At the PBE+D3(BJ) level, TiMoS2Te2 (P-6m2) shows a lattice parameter along the a axis of 3.401 angstrom and a unit cell dimension c of 12.41 angstrom.

At the PBEsol level, N_C (site 6 of 8) in HfSiC₂ (P1) (1-in-16 replacement) shows a lattice parameter along the a axis of 3.273 angstrom, a b lattice parameter of 5.744 angstrom, a unit cell dimension c of 10.95 angstrom, a doped-site bond distance d_avg, averaged over the 4 nearest neighbours of 2.022 angstrom and a lattice volume change on a per-atom basis of -2.029 %.